Calculated properties

crystal & case & functional & remark & activation energy of the reverse reaction from the separately adsorbed products [eV] \\
\hline
splitting of surface-bound Si2H6 into 2 surface-bound SiH3 fragments on molybdenum(110) with a pre-existing oxygen coverage of 10.7 atoms per nm² & 1.12 nm² cell & rev-vdW-DF2 & this method missed its lab check on clean surfaces' barriers; the layer rearranges into a higher form than its reference, and a lower one may exist; an adsorbed state may be short-lived; the layer has a lower arrangement that the search missed & 2.11 \\